Relaxed structures from a DFT study of these cases:
- an O vacancy with added 2 F near the interface of monoclinic HfO2(001) on amorphous SiO2
- an O vacancy near the interface of monoclinic HfO2(001) on amorphous SiO2

They can include metastable forms and reference structures, such as a clean host or a free molecule. Learned potentials proposed many of the starting structures, and made any amorphous part.

A periodic cell (F2Hf50O177Si39, charge +2), relaxed in r2SCAN:
268
Lattice="11.4649 0 0 0.1224 11.5557 0 0 0 26.6217" pbc="T T T"
O 0.53 4.081 0.05
O 10.497 1.823 0.103
O 2.871 8.643 0.09
O 7.937 8.829 0.117
O 3.457 11.323 0.084
O 1.158 6.742 0.183
O 6.155 4.149 0.293
O 2.786 2.288 0.524
O 9.645 5.286 0.531
O 0.575 9.314 0.486
O 7.441 0.256 0.635
Hf 5.649 11.395 0.718
O 5.415 6.992 0.774
Hf 3.498 6.781 1.009
Hf 9.988 9.002 0.981
Hf 0.783 2.227 1.216
Hf 7.769 4.478 1.238
Hf 9.14 0.773 1.404
Hf 4.72 3.184 1.4
Hf 2.401 10.101 1.542
Hf 0.124 5.569 1.58
Hf 6.819 7.962 1.668
O 1.187 0.306 1.772
O 8.301 2.666 1.798
O 3.613 4.882 1.758
O 5.869 9.709 1.895
O 10.638 7.346 2.005
O 5.479 1.434 2.375
O 10.132 10.674 2.402
O 0.915 3.767 2.545
O 7.75 6.149 2.457
O 3.291 8.356 2.565
O 10.81 1.737 2.737
O 8.608 8.652 2.726
O 6.301 4.007 2.82
O 1.706 6.275 2.788
O 3.877 10.964 2.752
O 3.555 2.843 3.245
O 10.33 5.103 3.228
O 8.144 0.544 3.289
O 1.249 9.728 3.266
O 5.889 7.564 3.491
Hf 7.142 2.277 3.694
Hf 2.623 4.607 3.698
Hf 9.495 6.959 3.714
Hf 4.844 9.338 3.743
Hf 0.334 11.548 3.656
Hf 3.976 1.038 4.037
Hf 1.772 7.926 4.127
Hf 8.669 10.287 4.101
Hf 10.863 3.34 4.155
Hf 6.324 5.672 4.172
O 1.94 0.775 4.407
O 8.857 3.023 4.505
O 4.327 5.379 4.476
O 6.659 10.006 4.473
O 11.232 7.541 4.564
O 5.871 1.297 5.05
O 10.549 10.537 5.048
O 1.316 3.619 5.103
O 8.225 5.912 5.116
O 3.649 8.236 5.152
O 11.149 1.453 5.34
O 4.37 10.713 5.336
O 6.601 3.765 5.391
O 2.065 6.064 5.406
O 8.955 8.373 5.38
O 3.601 2.024 5.921
O 1.366 8.962 5.921
O 8.283 11.291 5.94
O 10.503 4.365 5.963
O 5.961 6.591 6.051
Hf 1.597 1.723 6.287
Hf 8.484 4.036 6.349
Hf 10.856 8.607 6.341
Hf 6.28 10.954 6.298
Hf 3.935 6.347 6.371
Hf 9.907 0.406 6.713
Hf 5.322 2.736 6.73
Hf 3.114 9.642 6.736
Hf 0.786 5.044 6.776
Hf 7.704 7.333 6.792
O 2.135 11.43 7.043
O 4.367 4.519 7.143
O 6.753 9.133 7.141
O 8.972 2.217 7.153
O 11.333 6.842 7.235
O 10.877 10.264 7.644
O 6.218 1.031 7.684
O 1.659 3.337 7.72
O 8.585 5.641 7.767
O 4.013 7.95 7.755
O 4.784 10.512 7.908
O 0.093 1.276 7.952
O 7.023 3.612 7.999
O 2.452 5.905 8.043
O 9.363 8.173 8.047
O 2.012 9.287 8.52
O 8.815 0.052 8.559
O 4.297 2.423 8.572
O 11.16 4.69 8.616
O 6.669 7.024 8.681
Hf 7.89 1.857 8.921
Hf 5.679 8.805 8.943
Hf 1.085 11.094 8.869
Hf 3.338 4.194 8.974
Hf 10.25 6.489 9.054
Hf 4.713 0.557 9.299
Hf 0.132 2.874 9.356
Hf 7.119 5.199 9.43
Hf 2.499 7.537 9.431
Hf 9.384 9.802 9.363
O 2.691 0.258 9.683
O 5.114 4.905 9.842
O 7.407 9.453 9.834
O 9.622 2.419 9.888
O 0.545 7.078 9.937
O 11.263 10.111 10.197
O 6.6 0.791 10.305
O 2.014 3.107 10.313
O 8.996 5.357 10.389
O 4.388 7.708 10.355
O 0.446 0.988 10.544
O 7.321 3.275 10.546
O 5.081 10.259 10.454
O 2.853 5.54 10.655
O 9.731 7.889 10.742
O 4.304 1.573 11.099
O 2.174 8.8 11.164
O 8.982 10.912 11.172
O 11.24 3.845 11.252
Hf 2.3 1.288 11.471
O 6.779 6.101 11.501
Hf 9.196 3.623 11.592
Hf 4.765 5.885 11.631
Hf 0.183 8.216 11.72
Hf 7.052 10.379 11.691
Hf 6.131 2.157 11.833
Hf 10.777 11.538 11.848
Hf 4.011 9.279 11.894
Hf 1.529 4.566 12.022
F 6.008 8.544 12.024
F 3.039 11.06 12.262
Hf 8.506 7.031 12.351
O 5.043 3.895 12.468
O 1.474 6.77 12.571
O 8.255 9.037 12.619
O 11.114 9.835 12.683
O 9.681 1.624 12.829
O 2.55 2.889 12.83
O 7.233 0.641 12.908
O 7.655 3.044 13.047
O 3.984 7.55 13.019
O 0.831 0.624 13.099
O 9.309 5.026 13.075
O 5.385 10.632 13.085
O 10.528 7.08 13.208
O 3.257 5.252 13.344
O 4.81 1.706 13.602
Si 3.976 3.248 13.559
Si 2.694 6.762 13.637
Si 8.281 1.673 13.673
O 0.433 4.715 13.653
Si 10.59 5.577 13.953
O 1.655 9.822 14.237
Si 5.016 0.171 14.261
O 8.001 7.086 14.309
Si 0.864 11.281 14.446
O 10.777 11.037 14.929
O 3.838 11.224 15.025
O 3.868 3.495 15.109
O 2.262 7.371 15.073
O 8.214 1.667 15.293
O 6.109 0.287 15.424
O 10.386 5.39 15.541
Si 1.638 8.807 15.529
O 8.958 9.18 15.596
O 1.435 0.381 15.768
Si 8.2 7.75 15.781
O 11.547 8.721 15.944
Si 10.365 9.85 15.984
Si 6.895 1.417 16.265
Si 2.887 11.169 16.322
O 6.029 2.789 16.438
O 6.739 7.917 16.41
Si 4.622 3.61 16.523
O 2.521 9.604 16.642
O 4.788 5.196 16.771
O 9 6.911 16.934
Si 10.238 5.878 17.081
O 10.284 10.481 17.448
O 3.413 0.356 17.579
O 3.572 3.006 17.577
O 0.128 6.621 17.558
O 4.549 7.741 17.65
O 7.196 0.814 17.728
Si 6.051 8.358 17.796
Si 4.186 6.177 17.922
O 6.29 9.944 17.875
O 2.601 6.007 18.067
O 9.999 4.724 18.227
Si 3.094 1.72 18.414
O 1.516 1.743 18.721
Si 1.201 6.409 18.749
Si 7.033 11.102 18.732
Si 10.088 10.639 19.041
O 6.633 7.724 19.184
O 4.943 5.699 19.267
O 8.487 10.686 19.334
O 10.744 0.418 19.487
O 1.382 7.761 19.597
O 3.995 1.729 19.733
Si 10.71 4.425 19.695
O 0.649 5.235 19.71
O 10.782 9.401 19.827
Si 0.395 1.513 19.877
O 5.975 11.391 19.914
O 11.03 2.882 20.004
Si 6.123 6.461 20.061
O 7.368 5.485 20.326
O 1.825 10.178 20.447
Si 0.748 8.957 20.455
Si 4.836 0.786 20.729
O 9.793 4.912 20.937
O 1.199 1.048 21.23
O 5.458 6.844 21.502
O 3.688 -0.001 21.597
O 5.846 1.716 21.566
Si 8.321 5.044 21.555
Si 2.2 11.272 21.599
O 5.213 4.206 21.996
O 0.536 8.513 22.009
O 7.752 3.621 22.149
Si 6.256 3.025 22.388
Si 5.025 5.712 22.573
O 8.282 6.207 22.712
O 1.697 10.629 23.029
O 3.535 5.843 23.13
Si 0.74 9.337 23.383
O 6.084 2.531 23.936
O 5.98 5.829 23.878
Si 7.373 6.6 24.006
O 10.769 9.782 23.968
O 10.133 0.681 24.328
O 7.087 8.163 24.277
O 11.225 2.975 24.412
O 1.694 4.673 24.358
O 8.269 10.406 24.502
O 3.558 1.446 24.599
Si 3.199 5.171 24.567
O 1.343 8.399 24.563
O 10.692 5.491 24.754
Si 9.8 10.751 24.795
Si 4.828 2.454 24.919
O 4.127 3.903 24.982
Si 0.315 4.349 25.057
Si 11.093 1.599 25.198
O 8.121 6.022 25.337
Si 7.267 9.409 25.302
O 1.134 1.072 25.668
O 3.387 6.216 25.745
O 5.946 10.208 25.746
Si 9.671 6.2 25.777
Si 2.766 1.096 25.972
O 10.13 7.711 26.009
Si 1.379 8.226 26.159
O 5.231 1.838 26.392
O 9.945 10.76 26.428

A periodic cell (F2Hf50O177Si39, charge +3, net moment 1 μB), relaxed in r2SCAN:
268
Lattice="11.4649 0 0 0.1224 11.5557 0 0 0 26.6217" pbc="T T T"
O 0.532 4.073 0.043
O 10.505 1.831 0.101
O 2.854 8.643 0.093
O 7.941 8.828 0.13
O 3.424 11.308 0.061
O 1.159 6.738 0.208
O 6.167 4.16 0.292
O 2.772 2.27 0.5
O 9.645 5.281 0.522
O 0.556 9.323 0.473
O 7.369 0.323 0.651
O 5.436 7.012 0.745
Hf 5.475 11.386 0.799
Hf 3.524 6.767 0.927
Hf 9.986 8.977 0.974
Hf 0.798 2.229 1.197
Hf 7.78 4.459 1.225
Hf 9.218 0.765 1.421
Hf 4.732 3.2 1.353
Hf 2.356 10.073 1.541
Hf 0.133 5.565 1.565
O 3.606 4.882 1.743
Hf 6.827 7.94 1.666
O 1.175 0.297 1.777
O 8.284 2.615 1.77
O 5.884 9.692 1.904
O 10.634 7.335 2.008
O 5.5 1.417 2.337
O 10.153 10.659 2.415
O 0.915 3.741 2.543
O 7.749 6.129 2.457
O 3.277 8.354 2.57
O 10.784 1.717 2.721
O 8.618 8.639 2.729
O 3.916 10.978 2.67
O 6.31 3.982 2.814
O 1.68 6.25 2.822
O 3.571 2.825 3.22
O 10.326 5.085 3.223
O 8.132 0.509 3.252
O 1.254 9.718 3.289
O 5.885 7.543 3.493
Hf 7.149 2.256 3.675
Hf 2.629 4.592 3.682
Hf 9.498 6.94 3.707
Hf 4.839 9.307 3.725
Hf 0.335 11.533 3.659
Hf 3.973 1.031 4.02
Hf 10.864 3.331 4.143
Hf 1.776 7.898 4.133
Hf 8.666 10.264 4.095
Hf 6.326 5.652 4.16
O 1.952 0.753 4.404
O 8.859 3.001 4.493
O 4.329 5.354 4.478
O 6.655 9.983 4.471
O 11.23 7.532 4.57
O 5.864 1.277 5.027
O 1.318 3.6 5.099
O 8.223 5.892 5.114
O 10.546 10.518 5.056
O 3.654 8.21 5.162
O 11.157 1.435 5.325
O 4.354 10.688 5.315
O 6.603 3.742 5.385
O 2.068 6.044 5.416
O 8.947 8.354 5.379
O 3.601 2.011 5.91
O 8.274 11.29 5.916
O 10.503 4.349 5.959
O 1.372 8.929 5.956
O 5.964 6.566 6.053
Hf 1.598 1.709 6.275
Hf 8.481 4.027 6.336
Hf 10.851 8.589 6.338
Hf 6.277 10.934 6.278
Hf 3.941 6.329 6.361
Hf 9.9 0.393 6.694
Hf 5.327 2.714 6.712
Hf 3.12 9.622 6.739
Hf 0.779 5.029 6.77
Hf 7.704 7.315 6.782
O 2.135 11.408 7.049
O 8.978 2.213 7.144
O 4.37 4.497 7.147
O 6.737 9.109 7.135
O 11.324 6.821 7.238
O 6.217 1.017 7.671
O 1.661 3.324 7.719
O 10.885 10.255 7.652
O 8.577 5.627 7.766
O 4.01 7.923 7.77
O 0.095 1.27 7.939
O 4.781 10.496 7.904
O 7.017 3.596 7.995
O 2.45 5.887 8.043
O 9.361 8.168 8.035
O 8.813 0.048 8.51
O 4.288 2.394 8.562
O 11.169 4.681 8.638
O 2.042 9.275 8.591
O 6.66 7.004 8.697
Hf 7.901 1.841 8.899
Hf 3.337 4.159 8.95
Hf 5.675 8.78 8.932
Hf 1.075 11.083 8.859
Hf 10.242 6.486 9.054
Hf 4.709 0.542 9.287
Hf 9.384 9.813 9.336
Hf 0.133 2.854 9.351
Hf 7.109 5.173 9.424
Hf 2.482 7.477 9.42
O 2.695 0.216 9.692
O 7.41 9.471 9.795
O 9.628 2.41 9.89
O 5.092 4.872 9.868
O 0.519 7.11 9.941
O 11.27 10.069 10.214
O 6.593 0.775 10.293
O 2.033 3.059 10.312
O 8.983 5.339 10.383
O 4.364 7.689 10.403
O 0.446 0.96 10.518
O 7.323 3.252 10.534
O 5.097 10.239 10.451
O 2.806 5.523 10.638
O 9.651 7.895 10.73
O 4.311 1.54 11.112
O 8.98 10.974 11.101
O 2.154 8.763 11.239
O 11.27 3.785 11.296
Hf 2.298 1.23 11.467
O 6.755 6.045 11.532
Hf 9.212 3.624 11.59
Hf 7.081 10.448 11.608
Hf 4.747 5.848 11.651
Hf 11.51 8.329 11.703
Hf 10.617 0.028 11.842
Hf 6.142 2.164 11.818
Hf 4.118 9.268 11.939
Hf 1.6 4.492 11.982
F 6.131 8.538 11.979
F 3.074 11.004 12.267
Hf 8.457 6.999 12.367
O 4.996 3.834 12.507
O 1.542 7.121 12.549
O 8.309 9.11 12.646
O 11.021 9.904 12.723
O 9.683 1.657 12.849
O 7.244 0.679 12.888
O 2.545 2.84 12.85
O 7.657 3.082 13.038
O 9.378 5.059 13.043
O 0.846 0.608 13.063
O 4.089 7.595 13.101
O 5.454 10.582 13.075
O 3.202 5.359 13.245
O 10.497 7.175 13.19
O 4.787 1.595 13.637
Si 3.993 3.079 13.583
O 0.567 5.038 13.562
Si 8.275 1.714 13.685
Si 2.738 6.862 13.66
Si 10.617 5.686 13.932
O 1.643 9.821 14.245
Si 5.063 0.067 14.3
O 7.981 7.094 14.279
Si 0.885 11.292 14.441
O 10.825 11.091 15.001
O 3.842 3.527 15.074
O 2.271 7.39 15.106
O 3.938 11.016 15.07
O 8.206 1.713 15.299
O 6.177 0.253 15.419
O 10.447 5.408 15.505
Si 1.598 8.816 15.544
O 8.946 9.209 15.542
O 1.566 0.444 15.671
Si 8.201 7.77 15.747
O 11.501 8.699 15.905
Si 10.35 9.861 15.982
Si 6.893 1.424 16.277
Si 2.917 11.143 16.32
O 5.978 2.768 16.401
O 6.749 7.924 16.394
Si 4.586 3.617 16.508
O 4.759 5.2 16.748
O 2.427 9.626 16.687
O 9.029 6.93 16.876
Si 10.262 5.9 17.057
O 3.53 3.006 17.547
O 10.255 10.437 17.465
O 3.449 0.362 17.553
O 0.146 6.641 17.55
O 4.557 7.753 17.628
O 7.184 0.836 17.742
Si 6.061 8.367 17.781
Si 4.188 6.192 17.912
O 6.297 9.955 17.853
O 2.606 6.034 18.081
O 10.006 4.744 18.195
Si 3.088 1.713 18.399
O 1.511 1.696 18.704
Si 7.019 11.108 18.735
Si 1.201 6.423 18.76
Si 10.066 10.631 19.053
O 4.966 5.701 19.238
O 6.639 7.734 19.17
O 8.467 10.697 19.346
O 10.728 0.413 19.477
O 1.358 7.764 19.627
O 3.995 1.744 19.713
Si 10.706 4.429 19.671
O 0.646 5.234 19.697
Si 0.382 1.506 19.861
O 10.755 9.401 19.853
O 5.942 11.38 19.902
O 11.026 2.883 19.96
Si 6.132 6.468 20.046
O 7.375 5.493 20.319
Si 0.723 8.963 20.479
O 1.805 10.18 20.465
Si 4.824 0.796 20.718
O 9.791 4.91 20.92
O 1.175 1.056 21.227
O 5.856 1.712 21.545
O 5.454 6.841 21.483
O 3.669 0.024 21.591
Si 8.324 5.051 21.55
Si 2.184 11.285 21.604
O 5.22 4.195 21.973
O 0.499 8.539 22.038
O 7.756 3.629 22.151
Si 6.262 3.018 22.374
Si 5.023 5.699 22.546
O 8.279 6.222 22.708
O 1.691 10.646 23.043
O 3.532 5.809 23.099
Si 0.739 9.354 23.407
O 6.078 2.51 23.921
O 5.976 5.817 23.858
Si 7.358 6.601 24
O 10.793 9.812 24.055
O 10.087 0.703 24.345
O 7.034 8.159 24.309
O 11.215 2.985 24.402
O 1.708 4.654 24.358
Si 3.216 5.159 24.55
O 8.26 10.383 24.496
O 3.543 1.425 24.565
O 1.344 8.389 24.567
O 10.705 5.5 24.751
Si 9.773 10.772 24.815
Si 4.818 2.429 24.898
O 4.128 3.88 24.989
Si 0.325 4.353 25.046
Si 11.082 1.612 25.183
O 8.121 6.029 25.327
Si 7.266 9.402 25.32
O 1.115 1.058 25.646
O 3.426 6.22 25.701
Si 9.671 6.199 25.764
O 5.999 10.272 25.824
Si 2.748 1.089 25.931
O 10.131 7.708 26.013
Si 1.361 8.21 26.16
O 5.197 1.813 26.383
O 9.845 10.809 26.47

A periodic cell (F2Hf50O177Si39, charge +4), relaxed in r2SCAN:
268
Lattice="11.4649 0 0 0.1224 11.5557 0 0 0 26.6217" pbc="T T T"
O 0.534 4.064 0.038
O 10.509 1.789 0.096
O 1.13 6.735 0.143
O 2.866 8.622 0.093
O 7.944 8.807 0.111
O 3.472 11.309 0.079
O 6.156 4.118 0.273
O 2.798 2.266 0.531
O 9.643 5.255 0.518
O 0.569 9.298 0.462
O 7.445 0.237 0.639
Hf 5.637 11.373 0.734
O 5.397 6.959 0.774
Hf 3.481 6.767 1.042
Hf 9.984 8.977 0.983
Hf 0.792 2.203 1.207
Hf 7.774 4.451 1.224
Hf 9.16 0.748 1.404
Hf 4.715 3.161 1.409
Hf 2.403 10.087 1.54
Hf 0.116 5.536 1.57
Hf 6.817 7.932 1.657
O 1.19 0.283 1.77
O 8.296 2.633 1.78
O 3.619 4.858 1.759
O 5.873 9.681 1.891
O 10.64 7.319 1.993
O 5.484 1.405 2.377
O 7.749 6.122 2.439
O 10.137 10.644 2.4
O 0.917 3.743 2.537
O 3.296 8.338 2.566
O 10.811 1.709 2.732
O 8.604 8.627 2.721
O 3.886 10.942 2.742
O 6.303 3.98 2.804
O 1.719 6.259 2.755
O 10.331 5.074 3.214
O 8.154 0.519 3.292
O 3.563 2.82 3.251
O 1.251 9.704 3.259
O 5.893 7.54 3.481
Hf 7.14 2.247 3.688
Hf 2.622 4.583 3.691
Hf 9.494 6.931 3.703
Hf 4.85 9.314 3.743
Hf 0.334 11.522 3.658
Hf 3.974 1.01 4.041
Hf 10.864 3.309 4.148
Hf 1.774 7.902 4.121
Hf 8.67 10.261 4.105
Hf 6.322 5.642 4.158
O 1.94 0.752 4.405
O 8.858 2.997 4.494
O 4.325 5.361 4.466
O 11.234 7.517 4.55
O 6.661 9.988 4.474
O 5.876 1.271 5.053
O 1.316 3.59 5.097
O 8.221 5.884 5.097
O 10.552 10.508 5.053
O 3.651 8.213 5.153
O 11.143 1.419 5.349
O 4.366 10.688 5.335
O 6.6 3.742 5.374
O 2.062 6.039 5.389
O 8.956 8.344 5.371
O 3.602 1.988 5.928
O 1.369 8.933 5.919
O 10.503 4.337 5.953
O 5.958 6.569 6.041
O 8.29 11.251 5.967
Hf 1.597 1.697 6.286
Hf 8.485 4.008 6.331
Hf 10.861 8.583 6.326
Hf 6.28 10.938 6.295
Hf 3.932 6.331 6.358
Hf 9.912 0.372 6.731
Hf 5.324 2.722 6.72
Hf 3.109 9.623 6.738
Hf 0.787 5.015 6.761
Hf 7.696 7.311 6.766
O 2.115 11.398 7.04
O 4.362 4.501 7.128
O 6.753 9.115 7.136
O 8.963 2.176 7.154
O 11.329 6.815 7.223
O 6.221 1.013 7.694
O 1.661 3.313 7.715
O 8.581 5.626 7.736
O 10.873 10.224 7.656
O 4.012 7.93 7.767
O 4.783 10.499 7.908
O 0.088 1.248 7.966
O 7.024 3.595 7.975
O 2.449 5.888 8.037
O 9.359 8.145 8.039
O 2.011 9.273 8.539
O 4.308 2.423 8.569
O 11.16 4.66 8.597
O 8.844 0.023 8.672
O 6.679 7.022 8.67
Hf 7.893 1.832 8.912
Hf 5.685 8.794 8.929
Hf 1.075 11.077 8.879
Hf 3.336 4.187 8.965
Hf 10.26 6.453 9.034
Hf 4.694 0.56 9.276
Hf 0.137 2.854 9.351
Hf 7.122 5.182 9.383
Hf 2.515 7.514 9.431
Hf 9.373 9.709 9.355
O 2.683 0.293 9.648
O 5.117 4.905 9.825
O 7.385 9.498 9.847
O 9.618 2.409 9.882
O 0.55 7.055 9.932
O 11.2 10.157 10.219
O 6.605 0.76 10.334
O 2.013 3.111 10.306
O 8.989 5.32 10.333
O 4.426 7.716 10.381
O 7.307 3.268 10.521
O 5.037 10.249 10.461
O 0.457 0.98 10.583
O 2.864 5.544 10.663
O 9.71 7.861 10.733
O 4.318 1.574 11.087
O 11.23 3.844 11.228
O 2.185 8.745 11.172
Hf 2.326 1.306 11.47
O 6.795 6.124 11.477
O 8.999 10.508 11.503
Hf 9.191 3.625 11.551
Hf 4.783 5.889 11.607
Hf 6.867 10.524 11.638
Hf 0.2 8.153 11.73
Hf 6.109 2.22 11.848
Hf 3.992 9.246 11.916
Hf 10.869 11.517 11.932
Hf 1.506 4.566 12.018
F 6.132 8.613 12.116
F 2.973 11.019 12.182
Hf 8.49 7.026 12.332
O 5.048 3.942 12.481
O 8.47 9.52 12.479
O 1.493 6.736 12.609
O 11.284 9.8 12.693
O 9.659 1.55 12.793
O 2.545 2.912 12.815
O 7.189 0.677 12.882
O 7.698 3.057 13.028
O 9.251 5.12 12.992
O 4.011 7.501 13.018
O 0.86 0.646 13.137
O 5.292 10.692 13.079
O 10.532 7.101 13.208
O 3.244 5.204 13.401
O 4.8 1.776 13.591
Si 3.935 3.357 13.583
O 0.358 4.687 13.614
Si 8.276 1.665 13.66
Si 2.717 6.737 13.675
Si 10.546 5.585 13.93
O 7.994 7.281 14.206
Si 4.973 0.249 14.264
O 1.73 9.87 14.28
Si 0.91 11.309 14.499
O 10.801 11.057 14.891
O 3.794 11.351 15.047
O 3.828 3.473 15.15
O 2.3 7.4 15.086
O 8.214 1.662 15.272
O 6.101 0.309 15.395
O 10.306 5.361 15.501
Si 1.689 8.84 15.561
O 8.983 9.25 15.575
Si 8.2 7.83 15.727
O 1.41 0.395 15.856
O 0.125 8.775 15.954
Si 10.393 9.891 15.982
Si 6.89 1.431 16.251
O 6.036 2.809 16.414
O 6.744 7.985 16.373
Si 2.897 11.214 16.38
Si 4.628 3.624 16.537
O 4.797 5.216 16.745
O 2.578 9.632 16.673
O 9 6.962 16.858
Si 10.2 5.89 17.038
O 10.309 10.534 17.439
O 0.123 6.602 17.473
O 3.437 0.395 17.63
O 3.608 3.045 17.629
O 4.553 7.754 17.613
O 7.185 0.827 17.71
Si 6.05 8.376 17.774
Si 4.181 6.196 17.895
O 6.263 9.966 17.883
O 2.593 6.032 18.021
O 9.954 4.761 18.205
Si 3.107 1.764 18.458
O 1.524 1.781 18.734
Si 1.181 6.422 18.686
Si 7.023 11.125 18.724
Si 10.082 10.676 19.031
O 4.923 5.715 19.248
O 6.628 7.725 19.156
O 8.481 10.708 19.311
O 10.737 0.451 19.487
O 1.34 7.789 19.519
Si 10.688 4.454 19.663
O 0.627 5.262 19.66
O 3.989 1.773 19.79
O 10.767 9.435 19.82
Si 0.389 1.548 19.873
O 5.974 11.428 19.912
O 11.017 2.913 19.982
Si 6.108 6.471 20.042
O 7.348 5.49 20.314
Si 0.737 8.966 20.422
O 1.814 10.188 20.426
Si 4.829 0.797 20.752
O 9.783 4.939 20.915
O 1.184 1.058 21.226
Si 8.313 5.052 21.533
O 5.44 6.843 21.487
O 5.839 1.696 21.622
Si 2.185 11.275 21.585
O 3.797 11.547 21.595
O 5.203 4.201 21.999
O 0.54 8.502 21.974
O 7.75 3.627 22.131
Si 6.261 3.032 22.394
Si 5.016 5.712 22.561
O 8.275 6.206 22.703
O 1.674 10.629 23.011
O 3.532 5.845 23.142
Si 0.739 9.321 23.35
O 5.969 5.828 23.872
O 6.109 2.573 23.959
Si 7.367 6.588 23.994
O 10.764 9.735 23.962
O 10.157 0.645 24.318
O 1.684 4.647 24.337
O 7.083 8.152 24.275
O 11.217 2.951 24.405
O 1.361 8.394 24.535
O 8.27 10.392 24.496
O 3.588 1.447 24.605
Si 3.181 5.153 24.559
O 10.687 5.471 24.741
Si 9.808 10.722 24.775
Si 4.85 2.466 24.928
O 4.117 3.904 25.01
Si 0.306 4.324 25.043
Si 11.104 1.573 25.187
O 8.11 6.007 25.331
Si 7.274 9.393 25.295
O 1.152 1.064 25.663
O 3.313 6.19 25.768
Si 9.661 6.17 25.762
O 5.962 10.2 25.756
Si 2.782 1.085 25.966
O 10.12 7.684 26.004
Si 1.385 8.223 26.126
O 5.249 1.832 26.401
O 9.934 10.732 26.419
